Relaxed structures from a DFT study of an O vacancy near the interface of amorphous Y2O3 on amorphous SiO2

They can include metastable forms and reference structures, such as a clean host or a free molecule. Learned potentials proposed many of the starting structures, and made any amorphous part.

A periodic cell (O129Si35Y40, charge +2), relaxed in HSE06:
204
Lattice="11 0 0 0 11 0 0 0 24.2653" pbc="T T T"
Si 1.222 5.907 0.123
Y 9.06 6.697 0.389
O 10.378 2.289 0.534
O 10.77 5.281 0.494
Y 7.274 9.636 0.49
Si 4.255 0.898 0.632
O 1.243 7.448 0.655
O 6.944 7.532 0.661
O 8.686 0.266 0.995
O 2.376 5.222 1.036
O 5.627 0.225 1.089
Y 5.104 6.684 1.135
O 5.525 4.586 1.188
O 9.116 8.57 1.444
O 7.92 3.059 1.671
O 3.806 8.378 1.699
O 3.259 1.577 1.754
O 0.751 0.061 1.87
Y 3.733 3.74 1.985
Y 10.038 3.953 2.219
O 8.61 5.806 2.3
Y 7.101 1.085 2.616
O 6.833 9.63 2.659
Y 2.03 7.01 2.763
Y 10.116 9.961 2.757
O 5.518 2.669 3.058
Y 7.618 7.684 3.089
Y 6.89 4.413 3.156
O 5.849 6.429 3.265
Y 1.814 1.058 3.415
O 0.392 2.799 3.531
O 3.271 5.126 3.615
Y 4.741 9.416 3.572
O 0.669 8.549 3.671
O 0.466 5.694 3.756
O 8.812 0.471 3.933
O 8.726 3.795 4.357
O 3.327 7.884 4.404
O 8.993 8.707 4.439
O 3.244 10.723 4.406
O 5.991 0.35 4.456
O 2.871 2.488 4.883
Y 10.383 7.139 4.937
Y 9.883 2.019 5.047
Y 1.616 4.291 4.973
Y 5.008 2.17 5.094
Y 4.51 6.165 5.115
O 0.565 0.274 5.258
O 6.249 8.327 5.252
Y 1.905 9.29 5.322
Y 7.523 10.176 5.297
O 5.942 4.282 5.361
O 9.121 6.175 6.428
O 0.403 2.941 6.47
Y 7.873 4.389 6.458
O 2.853 5.44 6.457
Y 2.019 1.331 6.645
O 8.191 2.14 6.584
O 0.618 7.914 6.562
O 4.274 1.35 7.08
O 4.141 8.096 7.33
Y 6.35 7.882 7.428
O 6.579 10.379 7.427
O 2.143 10.259 7.479
Y 2.254 6.954 7.889
O 6.587 5.783 7.981
Y 10.973 9.79 8.098
Y 4.378 10.253 8.08
Y 7.587 1.155 8.347
Y 9.824 6.58 8.413
O 8.81 8.731 8.372
Y 10.845 3.139 8.529
Y 4.118 2.699 8.739
O 8.935 4.368 8.671
O 0.744 5.237 8.672
O 9.778 1.014 8.821
O 1.998 2.078 8.778
O 0.466 7.994 9.066
O 6.334 2.746 9.422
O 5.663 8.68 9.523
O 4.393 0.802 9.821
Y 7.094 4.851 9.812
O 0.602 10.478 10.135
Y 7.647 9.019 10.243
O 2.647 6.945 10.296
O 3.519 4.002 10.407
O 8.375 6.807 10.386
O 7.63 0.24 10.529
Y 1.546 5.113 10.632
Y 2.397 0.573 10.848
O 0.289 3.243 10.813
Y 9.828 0.461 10.914
Y 1.048 8.472 11.006
O 5.287 5.808 11.221
Y 4.467 7.944 11.191
O 2.942 9.511 11.18
O 10.836 6.428 11.336
Y 5.86 1.41 11.357
O 9.666 9.285 11.51
Si 4.431 4.51 11.661
Si 9.275 6.392 11.669
O 8.69 4.878 11.922
O 5.44 3.381 12.152
O 0.648 1.218 12.345
O 9.249 2.36 12.329
Si 10.979 2.644 12.261
O 6.416 8.875 12.336
O 3.963 0.877 12.513
O 3.051 4.881 12.655
O 8.964 7.288 13.004
Si 9.488 8.829 13.05
Si 9.125 3.839 13.09
O 10.77 3.865 13.33
O 3.544 7.181 13.528
O 6.125 0.128 13.694
O 10.994 8.848 13.676
Si 6.84 9.619 13.704
O 8.469 9.862 13.733
Si 4.467 0.234 13.874
Si 2.616 5.854 13.875
O 1.127 6.546 13.907
O 4.103 9.66 14.038
O 8.193 4.116 14.319
Si 3.609 8.321 14.725
Si 0.738 7.891 14.772
O 6.605 8.864 15.12
O 3.977 1.034 15.155
O 2.713 5.107 15.285
O 2.118 8.559 15.262
O 6.94 6.304 15.404
Si 7.522 4.82 15.629
O 4.529 7.568 15.78
O 6.285 3.871 15.984
O 0.175 4.316 15.978
Si 6.138 7.577 15.989
O 10.842 7.734 16.073
O 2.172 2.716 16.161
Si 1.768 4.263 16.316
Si 3.348 1.676 16.489
O 8.7 4.837 16.731
O 9.533 2.336 16.841
Si 9.983 3.875 16.991
O 7.052 1.651 17.229
O 4.505 2.493 17.23
Si 6.035 2.922 17.263
O 2.756 0.511 17.434
O 6.236 7.657 17.6
Si 10.614 7.953 17.671
O 1.911 4.92 17.794
O 9.116 8.528 17.797
Si 8.541 1.597 17.897
O 4.356 9.517 17.971
O 9.169 0.143 18.176
O 6.926 9.993 18.266
O 10.828 6.533 18.354
O 10.556 4.018 18.493
Si 5.752 8.916 18.511
O 0.597 8.974 18.451
O 6.343 3.796 18.585
Si 8.475 9.764 18.614
Si 3.495 10.725 18.635
Si 0.619 5.195 18.768
O 4.512 0.76 19.336
O 8.418 2.38 19.31
O 2.499 10.115 19.736
Si 7.192 3.278 19.868
Si 1.164 9.241 19.954
O 5.663 8.639 20.091
O 8.575 9.412 20.189
O 1.018 5.263 20.302
O 7.746 4.51 20.72
Si 5.034 1.258 20.775
O 6.184 2.387 20.752
O 1.416 7.852 20.758
O 0.123 10.109 20.841
O 3.354 6.105 21.034
Si 1.773 6.335 21.236
O 8.382 6.99 21.325
O 3.774 1.891 21.548
Si 8.36 8.582 21.53
Si 5.545 9.372 21.548
O 5.693 10.981 21.477
Si 7.452 5.718 21.744
O 5.904 6.163 21.66
Si 4.418 5.846 22.219
O 7 9.026 22.32
O 4.308 8.943 22.369
Si 10.736 10.069 22.421
O 4.465 4.238 22.57
O 9.539 8.938 22.606
O 1.338 6.041 22.752
Si 3.679 2.84 22.853
O 10.196 0.486 23.019
O 7.828 5.271 23.244
O 8.015 1.901 23.313
O 1.039 9.845 23.281
O 2.264 2.812 23.526
O 4.014 6.66 23.524
Y 2.86 8.774 23.946
O 4.761 2.215 23.985
Si 9.241 1.348 24.146
Y 6.82 3.453 24.07
O 3.265 10.96 24.092
Y 1.2 0.993 24.253

A periodic cell (O129Si35Y40, charge +1, net moment 1 μB), relaxed in HSE06:
204
Lattice="11 0 0 0 11 0 0 0 24.2653" pbc="T T T"
Y 1.209 1.008 0.006
Si 1.222 5.899 0.115
Y 9.057 6.72 0.425
O 10.391 2.306 0.543
O 10.763 5.3 0.504
Y 7.276 9.659 0.514
Si 4.258 0.924 0.638
O 1.267 7.444 0.635
O 6.944 7.556 0.683
O 8.681 0.297 0.99
O 2.37 5.199 1.024
O 5.635 0.264 1.099
Y 5.108 6.698 1.145
O 5.518 4.601 1.206
O 9.121 8.602 1.456
O 3.253 1.61 1.747
O 7.918 3.088 1.678
O 3.81 8.394 1.7
O 0.766 0.08 1.888
Y 3.738 3.763 2.041
Y 10.045 3.98 2.256
O 8.614 5.841 2.336
Y 7.108 1.116 2.634
O 6.833 9.657 2.666
Y 2.035 7.034 2.772
Y 10.127 9.985 2.777
O 5.522 2.694 3.085
Y 7.609 7.715 3.128
Y 6.893 4.441 3.182
O 5.843 6.452 3.273
Y 1.826 1.081 3.441
O 0.408 2.821 3.541
O 3.269 5.176 3.628
Y 4.745 9.441 3.596
O 0.465 5.71 3.745
O 0.683 8.575 3.679
O 8.825 0.493 3.927
O 8.739 3.794 4.344
O 3.328 7.918 4.409
O 9.006 8.742 4.448
O 3.249 10.741 4.424
O 5.993 0.376 4.46
O 2.893 2.526 4.888
Y 10.395 7.165 4.939
Y 1.619 4.322 4.993
Y 9.897 2.03 5.066
Y 5.03 2.2 5.138
Y 4.511 6.215 5.152
O 6.265 8.351 5.245
O 0.583 0.308 5.261
Y 7.53 10.214 5.314
O 5.951 4.316 5.367
Y 1.905 9.316 5.358
O 2.837 5.498 6.448
O 9.123 6.178 6.383
O 8.173 2.11 6.544
O 0.408 2.97 6.484
Y 7.885 4.395 6.479
O 0.626 7.911 6.575
Y 2.035 1.376 6.683
O 4.27 1.38 7.105
O 4.146 8.118 7.334
O 6.554 10.406 7.392
Y 6.398 7.912 7.455
O 2.129 10.294 7.504
Y 2.247 6.98 7.921
O 6.644 5.814 7.983
Y 4.406 10.27 8.102
Y 10.991 9.882 8.192
Y 7.611 1.137 8.349
O 8.722 8.702 8.328
Y 9.816 6.612 8.378
Y 10.868 3.162 8.568
O 8.955 4.37 8.611
O 0.741 5.275 8.69
O 9.82 1.037 8.829
O 1.998 2.138 8.801
Y 4.157 2.645 8.841
O 0.419 8.038 9.1
O 6.392 2.736 9.377
O 5.671 8.714 9.535
Y 7.149 4.828 9.818
O 4.422 0.768 9.875
O 0.621 10.521 10.202
O 3.553 4.149 10.324
O 2.631 6.99 10.31
Y 7.685 8.994 10.277
O 7.671 0.162 10.429
O 8.464 6.79 10.366
Y 1.553 5.118 10.644
O 0.14 3.27 10.887
Y 2.467 0.532 10.982
Y 9.824 0.636 10.991
Y 1.017 8.487 11.055
O 5.356 5.899 11.176
Y 4.48 7.982 11.208
O 2.916 9.495 11.35
O 10.88 6.401 11.424
Y 6.097 1.475 11.452
O 9.659 9.351 11.545
Si 4.474 4.611 11.587
Si 9.303 6.311 11.676
O 8.693 4.801 11.804
O 5.453 3.454 12.035
O 8.224 2.228 12.076
O 0.67 1.226 12.354
Si 0.462 2.818 12.432
O 6.421 8.892 12.387
O 4.093 0.921 12.582
O 3.157 4.986 12.619
Si 8.702 3.534 12.864
O 8.95 7.255 12.972
Si 9.489 8.793 13.046
O 10.224 3.285 13.383
O 3.597 7.25 13.57
O 0.009 8.783 13.649
O 6.211 0.124 13.796
Si 6.869 9.598 13.768
O 8.499 9.786 13.822
Si 2.707 5.89 13.876
O 1.193 6.519 13.947
Si 4.564 0.289 13.955
O 7.83 4.115 14.074
O 4.119 9.743 14.171
Si 0.758 7.871 14.773
Si 3.617 8.377 14.782
O 4.117 1.133 15.233
O 6.591 8.843 15.176
O 2.819 5.081 15.256
O 2.107 8.587 15.277
O 6.856 6.281 15.393
Si 7.436 4.777 15.477
O 0.257 4.276 15.846
O 4.493 7.595 15.859
O 6.229 3.871 16.018
Si 6.109 7.553 16.024
O 10.852 7.722 16.072
O 2.247 2.736 16.238
Si 1.827 4.283 16.278
O 8.738 4.774 16.442
Si 3.428 1.706 16.567
O 9.581 2.306 16.802
Si 10.019 3.859 16.816
O 7.088 1.695 17.281
Si 6.065 2.962 17.325
O 4.538 2.509 17.395
O 2.811 0.504 17.454
O 6.252 7.63 17.637
O 1.888 5.018 17.727
Si 10.608 7.987 17.657
O 9.117 8.574 17.766
Si 8.595 1.634 17.904
O 4.359 9.47 17.995
O 9.177 0.167 18.212
O 10.535 4.079 18.339
O 6.924 9.996 18.27
O 10.783 6.586 18.385
O 0.598 9.001 18.441
Si 5.769 8.899 18.53
O 6.434 3.866 18.614
Si 8.474 9.785 18.615
Si 0.59 5.234 18.706
Si 3.518 10.692 18.654
O 8.51 2.434 19.313
O 4.562 0.685 19.368
O 2.505 10.098 19.749
Si 7.265 3.296 19.884
Si 1.161 9.236 19.952
O 5.692 8.651 20.116
O 1.008 5.252 20.245
O 8.584 9.404 20.186
O 6.248 2.359 20.708
O 1.393 7.835 20.744
Si 5.089 1.246 20.779
O 7.783 4.501 20.792
O 0.133 10.116 20.845
O 3.338 6.1 21.033
Si 1.749 6.311 21.214
O 8.389 6.992 21.338
O 3.828 1.905 21.524
Si 8.38 8.584 21.537
O 5.742 10.991 21.528
O 5.901 6.167 21.649
Si 5.576 9.382 21.573
Si 7.45 5.732 21.774
Si 4.412 5.854 22.215
O 7.027 9.024 22.341
O 4.332 8.956 22.386
Si 10.749 10.084 22.426
O 4.47 4.247 22.561
O 9.564 8.942 22.604
O 1.316 6.007 22.732
Si 3.689 2.843 22.833
O 10.201 0.498 23.024
O 8.04 1.951 23.306
O 7.803 5.311 23.286
O 1.053 9.863 23.286
O 2.255 2.795 23.458
O 4.015 6.667 23.522
O 4.761 2.231 23.977
Y 2.872 8.787 23.954
Si 9.251 1.376 24.147
Y 6.819 3.471 24.094
O 3.276 10.972 24.104

A periodic cell (O129Si35Y40), relaxed in HSE06:
204
Lattice="11 0 0 0 11 0 0 0 24.2653" pbc="T T T"
Si 1.223 5.873 0.152
Y 9.034 6.701 0.429
O 10.394 2.284 0.534
O 10.751 5.295 0.522
Y 7.288 9.655 0.481
Si 4.26 0.904 0.621
O 6.946 7.556 0.645
O 1.296 7.415 0.68
O 5.673 0.299 1.047
O 8.707 0.272 1.028
O 2.354 5.127 1.04
O 5.512 4.578 1.227
Y 5.129 6.684 1.163
O 9.132 8.591 1.459
O 3.28 1.599 1.74
O 7.944 3.076 1.708
O 3.821 8.366 1.709
O 0.778 0.096 1.908
Y 3.749 3.752 2.105
Y 10.067 3.982 2.278
O 8.62 5.849 2.346
O 6.82 9.662 2.607
Y 7.125 1.092 2.653
Y 2.072 7.083 2.818
Y 10.128 10.012 2.781
O 5.561 2.689 3.109
Y 7.632 7.755 3.145
Y 6.938 4.441 3.219
O 5.891 6.456 3.287
Y 1.85 1.108 3.461
O 0.454 2.869 3.565
O 3.314 5.226 3.647
O 0.711 8.632 3.71
Y 4.784 9.451 3.663
O 0.516 5.753 3.794
O 8.861 0.545 3.963
O 8.805 3.857 4.379
O 9.026 8.796 4.446
O 3.277 10.766 4.424
O 6.045 0.373 4.489
O 3.355 7.945 4.48
O 2.952 2.574 4.865
Y 1.682 4.376 5.039
Y 10.422 7.212 4.95
Y 9.96 2.082 5.117
Y 5.081 2.204 5.173
Y 4.581 6.221 5.164
O 6.303 8.423 5.231
O 0.642 0.395 5.284
O 6.016 4.32 5.388
Y 1.914 9.389 5.413
Y 7.594 10.274 5.404
O 9.112 6.338 6.424
O 0.488 3.046 6.549
Y 7.958 4.49 6.538
O 2.976 5.493 6.499
O 8.299 2.18 6.623
O 0.682 7.86 6.59
Y 2.123 1.46 6.739
O 4.321 1.495 7.152
O 4.216 8.239 7.382
Y 6.384 8.007 7.47
O 2.15 10.395 7.508
O 6.67 10.477 7.463
Y 2.365 7.087 7.917
O 6.642 5.886 7.961
Y 7.695 1.228 8.439
Y 10.014 6.811 8.362
O 9.049 8.98 8.424
Y 0.073 10.084 8.407
Y 4.359 10.315 8.4
O 9.089 4.541 8.607
Y 10.954 3.308 8.651
O 0.864 5.408 8.676
Y 4.337 2.885 8.805
O 2.13 2.195 8.893
O 9.935 1.225 9.012
O 0.636 8.207 9.173
O 6.54 2.956 9.335
O 5.92 8.749 9.518
Y 7.263 4.998 9.818
O 4.656 1.104 9.913
O 2.852 7.071 10.178
O 8.62 6.912 10.317
Y 7.876 9.142 10.313
O 3.282 9.775 10.359
O 0.742 10.713 10.427
O 7.777 0.298 10.513
O 3.606 4.133 10.5
Y 1.701 5.328 10.618
Y 2.597 0.865 10.855
O 0.326 3.575 10.975
Y 4.627 8.054 11.13
Y 1.402 8.672 11.093
Y 9.93 0.829 11.175
O 5.466 5.925 11.162
O 0.013 6.581 11.42
Y 6.159 1.576 11.542
Si 4.566 4.689 11.714
Si 9.437 6.446 11.654
O 9.768 9.555 11.663
O 8.785 4.951 11.853
O 8.323 2.365 12.067
O 5.52 3.522 12.204
O 1.035 1.641 12.429
O 6.463 9.043 12.392
Si 0.657 3.199 12.544
O 4.157 0.85 12.558
O 3.358 5.256 12.759
O 3.068 8.27 12.777
Si 8.784 3.657 12.884
O 8.974 7.378 12.914
Si 9.57 8.882 13.111
O 10.291 3.406 13.404
Si 2.052 4.942 13.702
O 0.055 8.704 13.754
Si 6.902 9.679 13.811
O 6.217 0.197 13.913
O 8.54 9.837 13.907
Si 4.553 0.379 14.025
O 1.115 6.278 13.969
O 7.885 4.065 14.138
Si 3.457 8.469 14.316
O 4.038 9.949 14.525
Si 0.794 7.657 14.778
O 4.512 7.367 14.882
O 4.037 1.422 15.143
O 2.543 4.581 15.202
O 6.864 6.234 15.247
O 6.58 8.841 15.16
O 2.151 8.345 15.26
Si 7.365 4.734 15.493
Si 5.92 7.461 15.676
O 6.13 3.848 16.023
O 0.029 4.134 15.964
O 10.892 7.511 16.097
Si 1.59 4.047 16.391
O 1.927 2.489 16.505
Si 3.308 1.675 16.558
O 8.56 4.726 16.595
O 9.364 2.224 16.872
Si 9.808 3.77 16.957
O 2.835 0.325 17.294
O 6.851 1.62 17.311
Si 5.897 2.95 17.331
O 5.752 7.428 17.306
O 4.347 2.566 17.412
Si 10.545 7.854 17.634
O 9.04 8.425 17.661
O 1.728 4.894 17.772
Si 8.361 1.504 17.917
O 4.141 9.28 18.016
O 6.765 9.662 18.113
O 8.915 0.02 18.157
Si 5.554 8.63 18.381
O 0.475 8.918 18.429
O 10.373 3.99 18.468
O 10.668 6.501 18.466
Si 8.31 9.579 18.513
O 6.313 3.811 18.642
Si 3.405 10.588 18.593
Si 0.459 5.141 18.781
O 4.435 0.617 19.284
O 8.335 2.284 19.34
O 2.343 10.111 19.704
Si 7.125 3.195 19.904
Si 1.046 9.185 19.927
O 5.592 8.395 19.989
O 8.465 9.225 20.091
O 0.94 5.192 20.306
Si 4.971 1.11 20.717
O 6.103 2.254 20.712
O 1.317 7.793 20.725
O 7.686 4.371 20.833
O 0.014 10.046 20.839
O 3.286 6.093 21.04
Si 1.696 6.286 21.228
O 5.654 10.806 21.346
O 8.369 6.874 21.357
Si 5.464 9.194 21.425
O 3.737 1.754 21.523
Si 8.288 8.477 21.488
O 5.861 6.085 21.666
Si 7.405 5.632 21.798
Si 4.359 5.797 22.214
O 4.185 8.841 22.23
O 6.899 8.876 22.242
Si 10.675 10.023 22.427
O 4.362 4.18 22.485
O 9.428 8.93 22.583
Si 3.627 2.763 22.787
O 1.3 6.02 22.766
O 10.175 0.449 23.04
O 8.009 1.882 23.34
O 7.766 5.234 23.314
O 0.99 9.774 23.273
O 2.194 2.715 23.416
O 4.018 6.604 23.545
O 4.725 2.199 23.927
Y 2.861 8.732 23.934
Y 6.795 3.408 24.143
O 3.28 10.911 24.121
Si 9.248 1.347 24.168
Y 1.192 0.949 24.262

A periodic cell (O129Si35Y40, charge -1, net moment 1 μB), relaxed in HSE06:
204
Lattice="11 0 0 0 11 0 0 0 24.2653" pbc="T T T"
Si 1.232 5.854 0.169
Y 9.034 6.681 0.437
O 10.419 2.276 0.537
O 10.756 5.286 0.534
Y 7.298 9.648 0.471
Si 4.287 0.916 0.581
O 6.951 7.543 0.608
O 1.316 7.398 0.689
O 5.715 0.344 1.003
O 8.722 0.266 0.999
O 2.362 5.091 1.038
O 5.507 4.564 1.23
Y 5.142 6.679 1.172
O 9.137 8.587 1.44
O 3.301 1.625 1.684
O 7.949 3.065 1.702
O 3.831 8.357 1.704
O 0.821 0.089 1.888
Y 3.761 3.758 2.162
Y 10.07 3.97 2.32
O 8.613 5.847 2.348
O 6.799 9.646 2.568
Y 7.147 1.077 2.661
Y 2.096 7.101 2.833
Y 10.162 10.014 2.759
O 5.579 2.675 3.118
Y 7.639 7.755 3.145
Y 6.945 4.434 3.225
O 5.898 6.456 3.286
Y 1.882 1.137 3.443
O 0.461 2.872 3.587
O 3.313 5.266 3.656
O 0.735 8.645 3.694
Y 4.841 9.462 3.726
O 0.519 5.765 3.795
O 8.899 0.539 3.921
O 8.81 3.834 4.355
O 9.053 8.787 4.4
O 3.341 10.807 4.422
O 6.127 0.365 4.516
O 3.376 7.974 4.49
O 2.99 2.612 4.829
Y 1.675 4.38 5.037
Y 10.448 7.235 4.961
O 0.735 0.43 5.195
Y 9.938 2.029 5.183
Y 5.12 2.18 5.184
Y 4.589 6.242 5.188
O 6.353 8.396 5.25
O 6.003 4.346 5.375
Y 1.924 9.441 5.394
Y 7.716 10.263 5.452
O 9.143 6.348 6.425
Y 7.934 4.534 6.536
O 2.96 5.516 6.499
O 8.196 2.336 6.636
O 0.482 3.048 6.556
O 0.706 7.922 6.566
Y 2.121 1.48 6.729
O 4.306 1.517 7.144
O 4.217 8.249 7.387
Y 6.422 8.043 7.501
O 2.107 10.427 7.501
O 6.584 10.468 7.462
Y 2.339 7.118 7.899
O 6.639 5.889 7.988
Y 10.966 10.098 8.32
Y 7.766 1.164 8.366
Y 9.959 6.793 8.402
Y 4.359 10.323 8.38
O 8.9 8.859 8.466
O 9.085 4.575 8.641
Y 10.95 3.322 8.662
O 0.859 5.422 8.681
Y 4.338 2.893 8.801
O 2.127 2.234 8.89
O 9.928 1.302 9.068
O 0.564 8.224 9.14
O 6.536 2.919 9.409
O 5.889 8.765 9.55
Y 7.256 4.982 9.84
O 4.615 1.104 9.891
O 2.817 7.094 10.161
O 8.583 6.885 10.384
Y 7.835 9.11 10.377
O 3.245 9.781 10.358
O 0.699 10.731 10.38
O 7.783 0.277 10.504
O 3.611 4.143 10.508
Y 1.7 5.339 10.612
Y 2.571 0.865 10.822
O 0.335 3.588 10.997
Y 1.348 8.7 11.038
Y 4.578 8.067 11.125
Y 9.911 0.822 11.18
O 5.449 5.946 11.179
O 0.002 6.58 11.429
Y 6.165 1.613 11.456
Si 4.566 4.698 11.726
Si 9.431 6.431 11.697
O 9.781 9.53 11.689
O 8.797 4.931 11.906
O 8.318 2.347 12.095
O 5.528 3.542 12.224
O 1.062 1.636 12.435
O 6.44 9.033 12.427
O 4.178 0.851 12.53
Si 0.669 3.188 12.554
O 3.351 5.258 12.772
O 3.025 8.267 12.778
Si 8.794 3.628 12.915
O 8.984 7.362 12.966
Si 9.57 8.874 13.142
O 10.304 3.361 13.426
Si 2.045 4.938 13.709
O 0.041 8.715 13.813
Si 6.89 9.682 13.833
O 8.529 9.836 13.92
O 6.211 0.193 13.955
Si 4.551 0.383 14.001
O 1.105 6.273 13.978
O 7.911 4.032 14.184
Si 3.444 8.472 14.306
O 4.021 9.954 14.507
Si 0.8 7.649 14.794
O 4.512 7.372 14.864
O 4.003 1.421 15.119
O 2.535 4.588 15.217
O 6.858 6.223 15.242
O 6.583 8.836 15.185
O 2.159 8.333 15.279
Si 7.361 4.728 15.509
Si 5.913 7.452 15.669
O 6.117 3.852 16.033
O 0.014 4.147 15.98
O 10.914 7.469 16.124
Si 1.578 4.051 16.398
Si 3.288 1.669 16.539
O 1.909 2.49 16.508
O 8.541 4.729 16.632
O 9.359 2.227 16.873
Si 9.797 3.775 16.973
O 2.819 0.323 17.287
O 6.844 1.617 17.306
Si 5.881 2.941 17.33
O 5.742 7.407 17.301
O 4.332 2.551 17.396
Si 10.554 7.84 17.646
O 9.054 8.426 17.648
O 1.719 4.893 17.784
Si 8.353 1.503 17.912
O 4.146 9.277 17.982
O 6.769 9.643 18.101
O 8.906 0.018 18.154
Si 5.551 8.618 18.366
O 0.486 8.91 18.431
O 10.369 3.985 18.484
O 10.656 6.497 18.499
Si 8.313 9.57 18.502
O 6.285 3.794 18.648
Si 3.411 10.579 18.573
Si 0.455 5.137 18.8
O 4.455 0.601 19.254
O 8.33 2.288 19.33
O 2.363 10.094 19.695
Si 7.116 3.19 19.904
Si 1.058 9.18 19.929
O 5.577 8.392 19.974
O 8.473 9.207 20.077
O 0.944 5.184 20.32
Si 4.965 1.101 20.697
O 6.115 2.228 20.711
O 1.308 7.787 20.729
O 7.673 4.377 20.819
O 0.031 10.053 20.83
O 3.285 6.111 21.038
Si 1.696 6.284 21.243
O 5.625 10.794 21.343
O 8.373 6.867 21.365
Si 5.455 9.18 21.417
O 3.72 1.767 21.461
Si 8.294 8.472 21.483
O 5.862 6.096 21.663
Si 7.4 5.627 21.802
Si 4.359 5.802 22.212
O 4.183 8.81 22.223
O 6.9 8.878 22.219
O 4.356 4.183 22.442
Si 10.689 10.025 22.421
O 9.435 8.939 22.565
Si 3.624 2.765 22.741
O 1.303 6.011 22.776
O 10.2 0.455 23.025
O 8.05 1.907 23.315
O 7.761 5.212 23.31
O 1.001 9.76 23.265
O 2.188 2.708 23.358
O 4.021 6.59 23.552
O 4.737 2.187 23.85
Y 2.873 8.722 23.952
O 3.31 10.902 24.099
Si 9.271 1.353 24.158
Y 6.797 3.383 24.157
Y 1.218 0.951 24.254
